Calculated properties

O vacancy with added F near the amorphous HfO2/amorphous In3GaZn2O8 interface, 5.1 angstroms inside the HfO2 (amorphous) from interface 1 by HSE06 (remark: one site in one model; shallow levels aren't counted) → stable charge across the gap of amorphous In3GaZn2O8 1 e